At the r2SCAN+rVV10 level, a (102)-oriented surface of In2GeSe in I-42d, #122 shows a γ_surf of 0.6 J/m^2.
According to r2SCAN meta-GGA, the (100) surface of Zr5Bi in Cmmm has a γ_surf of 1.4 J/m^2.